Simulation summary

Crystal, Space group, Case, Functional, Remark, Result
Sc3Mn2PdGe3, "Amm2, No. 38", "(0 1 0) slab, slab thickness = 16.9 Å", DFT-HSE06, not the ground state, electronic density of states near the Fermi level (within about 0.2 eV) 0.319 states/eV per atom; spin polarisation in the vicinity of the Fermi level 16.78 %; largest atomic spin magnetic moment 4.130 μB
SrSbAsO6, "P312, No. 149", -, SCAN+rVV10, -, electron effective mass m* 0.42 mₑ
MoPd2, "Cmcm, No. 63", -, SOGGA, doubtful: it includes the strain energy of another functional's geometry, enthalpy of formation -0.13 eV per atom
MgFe2, P63/mmc, -, DFT-HSE06, -, magnetic moment 1.75 μ_B/atom
Mg6PtGa2, "P-62m, No. 189", -, r2SCAN+D3(BJ), -, enthalpy of formation -0.36 eV per atom
IrCuAl2, "Fm-3m, No. 225", "Zn(Al), 1-in-16 replacement", DFT-PBEsol, -, substitution energy 0.74 eV
Sn3Pt2S10, "P-3m1, No. 164", "neutral Sn(i), 45-atom cell, μ_i = μ_i(pure element)", r2SCAN+D3(BJ), "doubtful: the cells may differ in a second way, such as a distortion that only some of them made, so their differences needn't come from the stated change", formation energy E_f 1.33 eV
Ta2NbVO10, Pm, -, DFT-r2SCAN, -, enthalpy of formation -2.78 eV per atom
GaAlNP, "Pmn2_1, No. 31", "neutral Al(i), 32-atom cell, μ_i = μ_i(pure element)", DFT (LDA), doubtful: it includes the strain energy of another functional's geometry, formation energy E_f 2.03 eV
Zr5Sn3C, "P6_3/mcm, No. 193", "neutral Sn(Zr) (8-fold site), supercell size: 36 atoms", HISS, "doubtful: the average over energy may be far from the value at the Fermi level itself, and can even change the other way", electronic density of states near the Fermi level (within about 0.4 eV) 0.364 states/eV per atom
BaMgS2, Pnma, "(001) surface, 20.7 Å film", r2SCAN+rVV10, -, electron affinity (EA) 3.39 eV
MgNi6In5, "C2/m, No. 12", "(1 0 0) slab, slab thickness = 19.6 Å", SevenNet-l3i5 (machine-learned potential), -, surface energy γ 0.77 J/m²